Simulation summary

HfO2 (amorphous, bare surface), C atom (in CH3O; bonded to 3 H and O) of reacted MeOH (split into CH3O (on Hf) and H (on O)), areal coverage of 0.84 per square nanometer
functional: r2SCAN+rVV10
remark: one small patch, and a learned potential made the glass; other products may be lower
smallest bond length d(C–H): 1.09 Å
d_max(C–H): 1.10 Å
carbon–oxygen bond length: 1.40 Å
vertical offset Δz from the highest non-H atom of the pre-adsorption surface: 1.2 Å